Calculated properties

According to DFT (r2SCAN), Cd3ZnS4 [I-42m] has a ΔEf of -0.84 eV atom⁻¹.

According to r2SCAN+U, Mg₆ZnMnO₈ [P4/mmm] has a theoretical energy band gap of 2.50 eV.

According to G0W0@r2SCAN, with spin-orbit coupling where it matters, averaged at 300 K, over all directions, HfSnS₃ [Pnma] has a ⟨me*⟩ (G₀W₀) of 0.64 mₑ.

At the r2SCAN+U level, Gd₂MoO₆ [I4₁/acd] shows a magnetization M of 0.00 μ_B/atom.